Calculated properties

Task: estimate the r²SCAN+rVV10 result for a monoclinic ordered SnTe0.2Se0.8(31-2) slab [C2/m, no. 12] (terminated by Sn5TeSe4 over Sn5TeSe4).
Answer: outer atoms move out from slab middle (Sn) -0.19 Å, outer atoms move out from slab middle (Se) -0.21 Å and outer atoms move out from slab middle (Te) -0.04 Å

Q: What does r²SCAN+U give for the (11-22) surface of NiInGaF6 [P312] (ending in F over NiInGaF4)?
A: The outer atoms move out from slab middle (F) is 0.12 Å.

Q: What does r²SCAN give for an orthorhombic MgAlBO4(121) slab [Pnma, no. 62] (terminated by a half layer of O over 3 O)?
A: The outer atoms move out from slab middle (O) is 0.13 Å.

Q: What does r²SCAN give for the (51-1) surface of Fe8Al2Si [C2/m] (ending in Fe8Al2Si over Fe8Al2Si)?
A: The outer atoms move out from slab middle (Al) is 0.19 Å and the outer atoms move out from slab middle (Si) is -0.01 Å.

Q: What does r²SCAN give for a triclinic Ag2Te4O11(010) slab [P-1, no. 2] (terminated by a half layer of O over a half layer of O and O)?
A: The outer atoms move out from slab middle (O) is -0.31 Å.

Q: What does r²SCAN+rVV10 give for a triclinic C10H4O4Pb(001) slab [P-1, no. 2] (terminated by Pb (out of PbO) over O (out of HO), H (out of HO), O (out of PbO) and C)?
A: The outer atoms move out from slab middle (Pb) is -0.09 Å.

Q: What does r²SCAN give for a monoclinic Sc5SiS5(010) slab [C2/m, no. 12] (terminated by Sc5SiS5 over Sc5SiS5)?
A: The outer atoms move out from slab middle (Sc) is -0.14 Å and the outer atoms move out from slab middle (Si) is 0.20 Å.

Task: estimate the r²SCAN result for a tetragonal Ni2CuAl3(110) slab [P4/mmm, no. 123] (terminated by Ni2CuAl3 over Ni2CuAl3).
Answer: outer atoms move out from slab middle (Ni) -0.12 Å, outer atoms move out from slab middle (Cu) 0.01 Å and outer atoms move out from slab middle (Al) 0.07 Å

Task: estimate the r²SCAN result for a tetragonal Ca5Zn3(001) slab [I4/mcm, no. 140] (terminated by a half layer of Zn over 2 Ca).
Answer: outer atoms move out from slab middle (Zn) -0.86 Å

Q: What does r²SCAN give for a tetragonal Ba3Ti2S7(101) slab [I4/mmm, no. 139] (terminated by a half layer of S over TiS, S and Ba)?
A: The outer atoms move out from slab middle (S) is 0.08 Å.

Task: estimate the r²SCAN+U result for a monoclinic Ca2BiFeO6(111) slab [C2/m, no. 12] (terminated by O over O and O).
Answer: outer atoms move out from slab middle (O) -0.20 Å

Task: estimate the r²SCAN+rVV10 result for a triclinic C30H26Cu3N4O10(010) slab [P-1, no. 2] (terminated by H (out of 4 H) over a half layer of H, C, C, a half layer of H, C, 3 H (out of 4 H) and C).
Answer: outer atoms move out from slab middle (H) -0.19 Å

Q: What does r²SCAN give for the (110) surface of LaNiBi [F-43m] (ending in LaNiBi over LaNiBi)?
A: The outer atoms move out from slab middle (La) is -0.02 Å, the outer atoms move out from slab middle (Ni) is -0.35 Å and the outer atoms move out from slab middle (Bi) is 0.12 Å.

Task: estimate the r²SCAN result for a B2 HfPd(111) slab (terminated by a half layer of Hf over Pd).
Answer: outer atoms move out from slab middle (Hf) -0.23 Å

Task: estimate the r²SCAN result for a Ruddlesden–Popper NaPrTiO4(101) slab (terminated by O over Pr).
Answer: outer atoms move out from slab middle (O) -0.07 Å

Task: estimate the r²SCAN result for a tetragonal Y2Ni2In(100) slab [P4/mbm, no. 127] (terminated by Y over Ni).
Answer: outer atoms move out from slab middle (Y) -0.12 Å